DFT results

Compound, System, Theory, Remark, Result
(111)-oriented silicon in which every top surface atom carries one Br atom, "etch step (*Si)3SiBr + H2O(g) → (*Si)2SiBr(OH) + *SiH (H2O breaking the Si-Si back bond), computational cell spanning 1.15 nm² in the surface plane", r²SCAN+rVV10, this method missed its lab check on barriers; a higher saddle may lie on the way, activation energy E_a with respect to the adsorbed reactant state 2.68 eV; transition-state energy relative to the separated reactants 2.60 eV; reverse barrier 1.87 eV; overall energy barrier (largest rise from any state to a later one) 2.68 eV
"α-cristobalite SiO2(101), θ(F) = 4.9 nm⁻²", "ligand transfer F* + Hacac → acac* + HF, which hands acac to a top Si atom (originally bonded to 3 O and 1 F), simulation cell with a 1.63 nm² cross-section parallel to the surface", ωB97M-V//r²SCAN+rVV10, r2SCAN+rVV10 missed its lab check on barriers, energy barrier from the adsorbed state 1.23 eV; transition-state energy relative to the separated reactants 0.67 eV; reverse activation barrier relative to the adsorbed products 0.43 eV